Compound; Space group; Theory; Result
C₁₇H₁₀N₂O₄; P1̄, #2; r2SCAN+rVV10; "effective mass of holes at 15° to the a-axis 4.6 mₑ; effective hole mass 17° away from the [101] direction 5.5 mₑ; hole effective mass at 8° from the normal to the ac plane 36 mₑ"
Eu₂Cs₅F₁₃; C2/m, #12; HSE06; calculated min. direct gap 0.62 eV